First-principles data

compound & symmetry & case & method & magnetic moment [Bohr magnetons per atom] \\
\hline
RuCoNi & C2/m & uniaxially strained by +3% along [010], zero transverse strain & r2SCAN & 1.1 \\